Q: What does GGA-PBEsol give for a (100) slab of tetragonal PtZr2Si2 [P4/mbm] (6.3 Å film)?
A: The surface energy is 2.11 J/m2.

Q: What does GGA-PBEsol give for a (11-20) slab of trigonal Cu2CaSrP2 [P-3m1] (6.0 Å film)?
A: The surface energy is 1.20 J/m2.

In experiments on SiO2 (phase not stated), the mean surface energy is 0.307 J/m² (silica).
Task: estimate the HSE result for the (001) surface of α-cristobalite SiO2 [P41212] (7.0 Å film).
Answer: surface energy 2.13 J/m2

Task: estimate the HSE12s result for a (010) slab of monoclinic HgCu2GeSSe3 [Cm] (12.1 Å film) (remark: doubtful: it includes the strain energy of another functional's geometry).
Answer: surface energy 0.42 J/m2

Task: estimate the r2SCAN+SOC result for a (111) slab of cubic AgPd3 [Pm-3m] (6.8 Å film) (remark: doubtful: it includes the strain energy of another functional's geometry).
Answer: surface energy 1.39 J/m2

Q: What does rVV10+SOC give for a (110) slab of tetragonal AlAuTi [I4mm] (6.2 Å film) (remark: doubtful: it includes the strain energy of another functional's geometry)?
A: The surface energy is 1.60 J/m2.

Task: estimate the HSE result for a (001) slab of tetragonal Ca2AsH [P4/nmm] (8.1 Å film).
Answer: surface energy 0.59 J/m2

Task: estimate the r²SCAN result for a (10-11) slab of trigonal Sn3As2S6 [P-3] (13.2 Å film).
Answer: surface energy 0.03 J/m2

Task: estimate the HSE result for a (100) slab of orthorhombic Rh5Nb [Cmmm] (3.8 Å film) (remark: doubtful: it includes the strain energy of another functional's geometry).
Answer: surface energy 2.77 J/m2

Task: estimate the optB86b-vdW result for a (010) slab of monoclinic In3AgAu6 [P21/m] (4.6 Å film) (remark: doubtful: it includes the strain energy of another functional's geometry).
Answer: surface energy 0.84 J/m2

Task: estimate the HSE result for a (100) slab of tetragonal In2Pd4Ca [P42/mnm] (11.7 Å film) (remark: doubtful: it includes the strain energy of another functional's geometry).
Answer: surface energy 0.98 J/m2

Q: What does MACE-MPA-0 (machine-learned potential) give for a (11-20) slab of rhombohedral TlAcSe2 [R-3m] (13.5 Å film)?
A: The surface energy is 0.56 J/m2.